First-principles data

Calculations on Sr2InIO6 [C2/m] with r2SCAN meta-GGA yield a VB1–VB2 splitting of 2.02 eV.

With r2SCAN meta-GGA, we obtain for monoclinic Li4InTaO6 [C2] a VB1–VB2 splitting of 0.01 eV.

With r2SCAN meta-GGA, we obtain for half-Heusler LiAlSn [F-43m] a VB1–VB2 splitting of 0.00 eV.

With r2SCAN+rVV10, we obtain for cubic ordered AlSb0.25As0.75 [P-43m] a VB1–VB2 splitting of 0.00 eV.

Calculations on tetragonal K3PaSe8 [I-42m] with r2SCAN+rVV10 yield a VB1–VB2 splitting of 0.36 eV.

With r2SCAN meta-GGA, we obtain for tetragonal Nb4Pt5Sn5 [I-4] a VB1–VB2 splitting of 0.09 eV.

Calculations on monoclinic CsPmTiSe4 [P21/m] with r2SCAN+rVV10 yield a VB1–VB2 splitting of 0.01 eV.

Calculations on monoclinic RbUO3Cl [P21/m] with r2SCAN meta-GGA yield a VB1–VB2 splitting of 0.26 eV.

With r2SCAN meta-GGA, we obtain for orthorhombic lithium magnesium nitride a VB1–VB2 splitting of 0.00 eV.

With r2SCAN+rVV10, we obtain for K2NaAgCl4 [Imma] a VB1–VB2 splitting of 0.01 eV.

With r2SCAN+rVV10, we obtain for Tl4CeSe4 [C2/m] a VB1–VB2 splitting of 0.10 eV.

With r2SCAN meta-GGA, we obtain for tetragonal strontium aluminum tantalate (Sr2AlTaO6) [P4/mmm] a VB1–VB2 splitting of 0.48 eV.

With r2SCAN+rVV10, we obtain for rhombohedral NaAgSn2Br6 [R3] a VB1–VB2 splitting of 0.51 eV.

With r2SCAN meta-GGA, we obtain for NaTaSb2O8 [Cmmm] a VB1–VB2 splitting of 0.43 eV.

Calculations on cubic Sr4Al6O12Se [I-43m] with r2SCAN meta-GGA yield a VB1–VB2 splitting of 0.00 eV.

With r2SCAN meta-GGA, we obtain for orthorhombic BaAuScSe2S [Cmcm] a VB1–VB2 splitting of 0.18 eV.

With r2SCAN+rVV10, we obtain for triclinic C11H11ClN2O3 [P-1] a VB1–VB2 splitting of 0.00 eV.

With r2SCAN meta-GGA, we obtain for monoclinic Rb3AsO3S [P21/m] a VB1–VB2 splitting of 0.00 eV.

With r2SCAN+rVV10, we obtain for triclinic C19H14N2O4 [P-1] a VB1–VB2 splitting of 0.00 eV.

With r2SCAN+rVV10, we obtain for monoclinic Rb2KBiBr6 [P21/c] a VB1–VB2 splitting of 0.00 eV.

Calculations on NbS4 [C2/c] with r2SCAN+rVV10 yield a VB1–VB2 splitting of 0.77 eV.

With r2SCAN+rVV10, we obtain for tetragonal NaMg2InSe4 [I-42m] a VB1–VB2 splitting of 0.00 eV.

Calculations on Fr2PdS2 [Immm] with r2SCAN+rVV10 yield a VB1–VB2 splitting of 0.58 eV.

Calculations on triclinic Ag2Te4O11 [P-1] with r2SCAN meta-GGA yield a VB1–VB2 splitting of 0.01 eV.